DFT results

Task: estimate the DFT-r2SCAN result for WFePt2 (I4/mmm).
Answer: density 18.10 g/cm^3, atomisation energy per atom 6.21 eV per atom and electronic density of states at the Fermi level N(E_F) 0.70 per eV per atom

Q: What does r2SCAN+U give for Co2IrO4 (Imma)?
A: The density is 8.01 g/cm^3, the energy relative to competing phases is 63 meV atom⁻¹ and the electronic density of states at the Fermi level N(E_F) is 0.11 per eV per atom.

Task: estimate the r2SCAN+U result for MgW2O6 (C2/c).
Answer: density 8.29 g/cm^3 and energy relative to competing phases 107 meV atom⁻¹

Q: What does DFT-r2SCAN give for Ca2Sc2O5 (P2_1/m)?
A: The density is 3.77 g/cm^3, the energy relative to competing phases is 31 meV atom⁻¹ and the atomisation energy per atom is 6.49 eV per atom.

Task: estimate the DFT-r2SCAN result for HfZnSi2 (Pmm2).
Answer: density 7.78 g/cm^3, energy relative to competing phases 203 meV atom⁻¹, atomisation energy per atom 4.52 eV per atom and electronic density of states at the Fermi level N(E_F) 0.37 per eV per atom

Task: estimate the r2SCAN+rVV10 result for Zr(HPO4)F2 (C2/m).
Answer: density 3.10 g/cm^3, energy relative to competing phases 22 meV atom⁻¹ and atomisation energy per atom 5.68 eV per atom

Q: What does DFT-r2SCAN give for SrSc3As3 (C2/m)?
A: The density is 4.48 g/cm^3, the energy relative to competing phases is 33 meV atom⁻¹, the atomisation energy per atom is 4.59 eV per atom and the electronic density of states at the Fermi level N(E_F) is 0.51 per eV per atom.

Task: estimate the r2SCAN+U result for Fe2O(AsO4) (Pnma).
Answer: density 4.55 g/cm^3 and energy relative to competing phases 19 meV atom⁻¹